DFT results

| crystal | symmetry | system | functional | remark | result |
|---|---|---|---|---|---|
| Si2N2O | Cmc21 | Al on Si's site, net spin 1 μB at charge 0 and 0 μB at charge -1 | HISS | - | generalised configuration coordinate offset ΔQ between the 0 and -1 charge states 1.33 amu^½ Å; maximum displacement of any atom between the q = 0 and q = -1 geometries 0.12 Å |
| monoclinic HfO2 | P21/c | As on O's site, on the O site with 3 Hf neighbours at a mean 2.08 Å, net spin 0 μB at charge +3 and 1 μB at charge +2, in a metastable form at charge +3 | DD-r²SCAN | it has rearranged away from the named sites; one charge is never the lowest (negative U) | generalised configuration coordinate offset ΔQ between the +3 and +2 charge states 5.77 amu^½ Å; maximum displacement of any atom between the q = +3 and q = +2 geometries 0.51 Å |
| AsGa | - | substitutional Ru impurity at the Ga site (RuGa), net magnetization 0 μB (q = +1), 1 μB (q = 0) | DD-r²SCAN | - | generalised configuration coordinate offset ΔQ between the +1 and 0 charge states 2.45 amu^½ Å; maximum displacement of any atom between the q = +1 and q = 0 geometries 0.12 Å |
| C | Fd-3m | interstitial H, net spin 1 μB at charge 0 and 0 μB at charge -1 | HSE | - | generalised configuration coordinate offset ΔQ between the 0 and -1 charge states 0.26 amu^½ Å; maximum displacement of any atom between the q = 0 and q = -1 geometries 0.03 Å |
| diamond cubic Si | Fd-3m | Sn on Si's site next to interstitial H, net spin 0 μB at charge +1 and 1 μB at charge 0, in a metastable form at charge +1 | HSE | one charge is never the lowest (negative U) | generalised configuration coordinate offset ΔQ between the +1 and 0 charge states 2.29 amu^½ Å; maximum displacement of any atom between the q = +1 and q = 0 geometries 0.19 Å |
| 4H-CSi | P63mc | interstitial Co atom (Co_i), total magnetic moment 2 μB for q = +1 and 1 μB for q = 0, metastable configuration at q = 0 | DD-r²SCAN | one charge is never the lowest (negative U) | generalised configuration coordinate offset ΔQ between the +1 and 0 charge states 5.89 amu^½ Å; maximum displacement of any atom between the q = +1 and q = 0 geometries 0.73 Å |
| β-N4Si3 | - | substitutional Pd impurity at the Si site (PdSi), net magnetization 1 μB (q = +1), 2 μB (q = 0) | r²SCAN | the spin is unsure | generalised configuration coordinate offset ΔQ between the +1 and 0 charge states 1.87 amu^½ Å; maximum displacement of any atom between the q = +1 and q = 0 geometries 0.17 Å |
| alpha-quartz O2Si | P3221 | interstitial Li atom (Li_i), net magnetization 0 μB (q = +1), 1 μB (q = 0) | HISS | one charge is never the lowest (negative U) | generalised configuration coordinate offset ΔQ between the +1 and 0 charge states 4.71 amu^½ Å; maximum displacement of any atom between the q = +1 and q = 0 geometries 0.55 Å |
| AlN | - | substitutional Ge impurity at the Al site (GeAl), net magnetization 1 μB (q = 0), 0 μB (q = -1) | r²SCAN | one charge is never the lowest (negative U) | generalised configuration coordinate offset ΔQ between the 0 and -1 charge states 3.93 amu^½ Å; maximum displacement of any atom between the q = 0 and q = -1 geometries 0.73 Å |
| O vacancy near the interface of SiO2 on polar 4H-SiC surfaces | - | 2.6 Å into a-SiO2 from interface 1 (a-SiO2 on Si-face (0001) 4H-SiC), 2 Si neighbors | HSE | one site in one model; a metastable level; the carrier is trapped on other atoms nearby; not converged with the cell's size; this method missed its lab check; includes rebonding | mass-weighted structural difference between the equilibrium geometries in charge states +2 and +1 3.2 amu^½ Å |
| hexagonal La2O3 | - | substitutional Zn impurity at the La site (ZnLa), net magnetization 0 μB (q = -1), 1 μB (q = -2) | r²SCAN | one charge is never the lowest (negative U) | generalised configuration coordinate offset ΔQ between the -1 and -2 charge states 6.35 amu^½ Å; maximum displacement of any atom between the q = -1 and q = -2 geometries 0.68 Å |
| wurtzite GaN | P63mc | Si on N's site, net spin 1 μB at charge +4 and 0 μB at charge +3, in a metastable form at charge +4 | HSE | it has rearranged away from the named sites; one charge is never the lowest (negative U); the same atoms are lower as another defect; an unsure charge correction | generalised configuration coordinate offset ΔQ between the +4 and +3 charge states 2.61 amu^½ Å; maximum displacement of any atom between the q = +4 and q = +3 geometries 0.15 Å |
| O vacancy near the interface of HfO2/SiO2 on the (110) surface of Si | - | a-SiO2 on the top Si(110) face, 2.5 Å into the SiO2 from interface 1, site coordination 2 Si | HSE | one site in one model; one charge is only metastable; not converged with the cell's size; this method missed its lab check; includes rebonding | mass-weighted structural difference between the equilibrium geometries in charge states +2 and 0 28.6 amu^½ Å |
| HfO4Si | I41/amd | interstitial H atom (H_i), net magnetization 0 μB (q = +1), 1 μB (q = 0) | r²SCAN | one charge is never the lowest (negative U) | generalised configuration coordinate offset ΔQ between the +1 and 0 charge states 3.54 amu^½ Å; maximum displacement of any atom between the q = +1 and q = 0 geometries 0.78 Å |
| beta-Ga2O3 | C2/m | substitutional Te impurity at the O site (TeO), O site with Ga coordination number 3 and average bond distance 1.91 Å, supercell moment 1 μB for charge +5, 0 μB for charge +4 | DD-r²SCAN | it has rearranged away from the named sites; one charge is never the lowest (negative U); the same atoms are lower as another defect; an unsure charge correction | generalised configuration coordinate offset ΔQ between the +5 and +4 charge states 4.97 amu^½ Å; maximum displacement of any atom between the q = +5 and q = +4 geometries 0.39 Å |
| interstitial H near the HfO2/Si(001) interface | - | 0.9 Å into the Si from interface 1, the upper (001) face of Si against HfO2, bonded to 1 O at charge +1, bonded to 1 Si at charge -1 | HSE | one site in one model; its depth differs with its charge; this method missed its lab check; includes rebonding | mass-weighted structural difference between the equilibrium geometries in charge states +1 and -1 11.4 amu^½ Å |
| rutile O2Ti | P42/mnm | substitutional Ag impurity at the Ti site (AgTi), total magnetic moment 0 μB for q = -1 and 1 μB for q = -2, metastable configuration at q = -2 | DD-r²SCAN | the spin is unsure; depends on the cell's size | generalised configuration coordinate offset ΔQ between the -1 and -2 charge states 2.86 amu^½ Å; maximum displacement of any atom between the q = -1 and q = -2 geometries 0.26 Å |
| sapphire (Al2O3) | - | interstitial C atom (C_i), net magnetization 1 μB (q = +3), 0 μB (q = +2) | HISS | the same atoms are lower as another defect | generalised configuration coordinate offset ΔQ between the +3 and +2 charge states 3.37 amu^½ Å; maximum displacement of any atom between the q = +3 and q = +2 geometries 0.42 Å |
| V_O near the a-Al2O3/a-InGaZnO4 interface | - | mixed Ga/Zn coordination (2 Ga, 2 Zn), 5.1 Å inside a-InGaZnO4 from interface 1 | HSE | one site in one model; one charge is only metastable; the glass itself may hold the carrier; includes a wider rearrangement of the stack; not converged with the cell's size; a lower structure may be missing; this method missed its lab check; includes rebonding | mass-weighted structural difference between the equilibrium geometries in charge states +2 and 0 31.8 amu^½ Å |
| m-O2Zr | - | substitutional Li impurity at the Zr site (LiZr), net magnetization 1 μB (q = 0), 0 μB (q = -1) | r²SCAN | - | generalised configuration coordinate offset ΔQ between the 0 and -1 charge states 2.85 amu^½ Å; maximum displacement of any atom between the q = 0 and q = -1 geometries 0.33 Å |
| interstitial H near the Si4O5N2/Si(001) interface | - | 0.9 Å on the Si side of interface 2, coordinated by 1 N at charge +1 and by 1 Si at charge -1 | HSE | one site in one model; its depth differs with its charge; this method missed its lab check; includes rebonding | mass-weighted structural difference between the equilibrium geometries in charge states +1 and -1 3.9 amu^½ Å |
| near-interface trivalent silicon (two N back bonds, one O back bond), Si2N2O on Si(001) | - | 3.4 angstroms inside the Si2N2O (amorphous) from interface 2 | HSE | one site in one model; one charge is only metastable; this method missed its lab check; includes rebonding | mass-weighted structural difference between the equilibrium geometries in charge states +1 and -1 8.7 amu^½ Å |
| OZn | - | vacancy–vacancy defect pair (VO–VO), net magnetization 0 μB (q = +2), 1 μB (q = +1) | HISS | one charge is never the lowest (negative U) | generalised configuration coordinate offset ΔQ between the +2 and +1 charge states 5.87 amu^½ Å; maximum displacement of any atom between the q = +2 and q = +1 geometries 0.41 Å |
| zinc blende Si0.5Ge0.5 | - | substitutional Ni impurity at the Si site (NiSi), alloy with ordered site occupancy, spin-only moment 2 μ_B at charge state 0, 1 μ_B at charge state -1 | HSE | the same atoms are lower as another defect; the spin is unsure | generalised configuration coordinate offset ΔQ between the 0 and -1 charge states 3.10 amu^½ Å; maximum displacement of any atom between the q = 0 and q = -1 geometries 0.22 Å |